First-principles data

Formula; Case; Theory; Remark; Log10 of the Eyring rate per bond in s⁻¹ (160 °C, in pure water)
the aqueous cleavage of the Si-O bond of Si(CH2NH2)(OH)2-OSiH3 (a cluster model of a low-k film or a silane's monolayer) by water; 3 further explicit waters, in pure water, associative path; PBE0-D3(BJ)/SMD//B3LYP-D4; "this method missed its lab check; the change with temperature is unreliable"; 4.6